[r2SCAN+rVV10] H/Si(001)-(2×1) (fully covered apart from the reacting sites), band of the symmetric Si-H stretch of SiH3 bonded to Si (one mode per cell) at the reacting site after the step Si2H6(g) → Si2H5* + H* (at the two atoms of one dimer (bare Si and bare Si)), cell area 2.4 nm² (remark: the product may have lower forms): average length of the bonds undergoing the stretching vibration = 1.486 angstrom, k∥ (Cartesian, interatomic, along the bond) = 16.5 eV/Å²
[PBEsol] (0001)-oriented β-Si₃N₄ with 6.0 NH₂ and 6.0 NH surface species per nm², band of the antisymmetric C-H stretch of CH3 bonded to N (2 modes per cell) at the reacting site after the step N-H* + SiMe2(NMe2)2 → N-SiMe2(NMe2)* + HNMe2, cell area 1.5 nm² (remark: the product may have lower forms): average length of the bonds undergoing the stretching vibration = 1.103 angstrom